Simulation summary

At the r2SCAN meta-GGA level, dissolved Os in Nb (space group Im-3m) (remark: this method missed its lab check on differences between solutes) shows an equilibrium Ea for diffusion via vacancies, from the ground-state site of 4.67 eV. At the r2SCAN meta-GGA level, dissolved Cd in Ti (space group P63/mmc) (remark: this method missed its lab check on differences between solutes; this route is in doubt) shows an equilibrium Ea for diffusion via vacancies, from the ground-state site of 2.82 eV. At the PBEsol on r2SCAN geometries level, Pt solute in Re (space group P63/mmc, no. 194) (remark: the same calculation in r2SCAN missed its lab check on differences between solutes) shows an equilibrium Ea for diffusion via vacancies, from the ground-state site of 5.70 eV. At the PBEsol on r2SCAN geometries level, Sb solute in Ag (space group Fm-3m, no. 225) (remark: the same calculation in r2SCAN missed its lab check on differences between solutes) shows an equilibrium Ea for diffusion via vacancies, from the ground-state site of 1.60 eV. At the optB86b-vdW on r2SCAN geometries level, Na solute in Zr (space group P63/mmc, no. 194) (remark: the same calculation in r2SCAN missed its lab check on differences between solutes) shows an equilibrium Ea for diffusion via vacancies, from the ground-state site of 2.63 eV. According to PBEsol on r2SCAN geometries, Rh solute in Ir (space group Fm-3m, no. 225) (remark: the same calculation in r2SCAN missed its lab check on differences between solutes) has an equilibrium Ea for diffusion via vacancies, from the ground-state site of 4.61 eV. At the r2SCAN meta-GGA level, Bi solute in Hf (space group P63/mmc, no. 194) (remark: this method missed its lab check on differences between solutes) shows an equilibrium Ea for diffusion via vacancies, from the ground-state site of 3.11 eV.